Calculated properties

r2SCAN+rVV10//rev-vdW-DF2 gives the reaction CH3C(CH2)CHC(CH3)CH2O* → dmpd* + O* on Ru(0001) (dmpd: 2,4-dimethylpentadienyl) (remark: the same calculation in rev-vdW-DF2 missed its lab check) a reaction barrier measured from the adsorbed reactant of 0.83 eV.
GGA-PBEsol predicts that the band of the bend of OH bonded to two Hf (the higher in wavenumber of 2 such; 2 modes per cell) at the reacting site before the step O-H* + WF6 → O-WF5* + HF on hydroxylated monoclinic HfO2(-111), with 2.3 terminal OH and 2.3 bridging OH per nm² (1.3 nm² cell) (remark: not checked against measurements; rough, from few k-points) has a total in-plane IR intensity per cell (both components added) of 220 km/mol.
LAK on r2SCAN geometries predicts that an O atom (bonded to 2 Ga and 1 Zn; 2.87 Å from the defect) at an O vacancy (charge 0; the missing O was bonded to 2 Ga and 1 Zn; nearest metals Ga at 1.5 Å, Ga at 1.8 Å, Zn at 2.7 Å, Ga at 3.4 Å and Zn at 3.5 Å) in a-InGaZnO (In:Ga:Zn = 1:3:2) (remark: such values missed their lab check; a learned potential made the glass; the sign means little, as η is near 1) has a ¹⁷O C_Q of 3.60 MHz.
ωB97M-V//ωB97X-D3(BJ) gives AsH2⁺ formation via neutral loss of NCO from AsH2(NCO)⁺ in the gas phase (remark: not checked against measurements) a fragmentation energy at 0 K of 2.86 eV.